Computed values

Ta (No. 229), Ni_{i} migration; r2SCAN meta-GGA (remark: not checked against measurements; activation energies built on it missed their lab check); Em (3D): 0.07 eV
diffusion of an interstitial Al atom along the Σ5[001](310) symmetric tilt GB in RhAl (CsCl structure); RPBE (remark: not checked against measurements); migration energy along [001]: 1.15 eV
orthorhombic NiSi (No. 62), vacancy-mediated manganese diffusion on the nickel sublattice, path: the lowest for long-range travel; GGA-PBEsol (remark: not checked against measurements); migration barrier: 2.39 eV
Au vacancy on Al-terminated fluorite AuAl2(111), ideal bulk truncation, energetically most favorable termination; RPBE (remark: the same calculation in r2SCAN missed its lab check on pure metals' adatoms; its lowest form is Al vacancy plus Al on Au's site; a lower path may exist; this ideal face wouldn't be stable in equilibrium); migration barrier: 1.12 eV; sum of formation and migration energies for diffusion, stoichiometric composition at 300 °C: 1.96 eV; saddle-point energy relative to the unreconstructed defect: 0.42 eV
monoclinic Ga2O3, vacancy-mediated sulfur diffusion on the oxygen sublattice, path: the lowest for long-range travel along one line, charge +2; r2SCAN meta-GGA (remark: not checked against measurements); migration barrier: 1.99 eV; volume of migration, defined as +∂Em/∂p: -5.8 Å³; strain derivative of the migration barrier for biaxial strain in the (001) plane (tensile positive): 192 meV/%; change in migration barrier per unit tensile strain, uniaxial stress along [100]: 179 meV/%
Al atom adsorbed on Ca-terminated C15-Al2Ca(311), ideal bulk truncation, energetically most favorable termination; r2SCAN meta-GGA (remark: this method missed its lab check on pure metals' adatoms; this ideal face wouldn't be stable in equilibrium); migration energy along [0-11]: 0.81 eV
diffusion of the pair of substitutional Si and a vacancy on Ti sites in bulk rock-salt TiN; GGA-PBEsol (remark: not checked against measurements); migration energy: 3.97 eV
Cu-Al compound CuAl2 (No. 140), tungsten diffusion by exchange with a vacancy, substitutional on the Al site, paired with V_Al; optB86b-vdW on r²SCAN geometries (remark: not checked against measurements; activation energies built on it missed their lab check); in-plane migration barrier, (110) plane: 1.13 eV; upper bound on the 3D migration barrier: 2.70 eV; peak energy of the highest impurity–vacancy exchange step, measured from the most strongly bound impurity–vacancy pair: 1.13 eV